r²SCAN+U predicts that FrCe(SO4)2 (No. 147) has a conduction-band effective mass of 42.00 m_e.

r²SCAN+rVV10 gives C14H12BrN5O2 (P-1) a conduction-band effective mass of 7.20 m_e.

r²SCAN+rVV10 predicts that Tl3Tm2ScTe6 (No. 12) has a conduction-band effective mass of 0.71 m_e.

r2SCAN gives NaAlSbH (No. 166) a conduction-band effective mass of 0.29 m_e.

r²SCAN+rVV10 predicts that C12N2F10 (No. 15) has a conduction-band effective mass of 2.30 m_e.

r2SCAN predicts that Li4Ca3Ge2N6 (No. 12) has a conduction-band effective mass of 0.79 m_e.

r²SCAN+rVV10 gives Tl2Ag2GeTe4 (No. 42) a conduction-band effective mass of 0.22 m_e.

r2SCAN gives Ag2Cu2O3 (No. 141) a conduction-band effective mass of 2.20 m_e.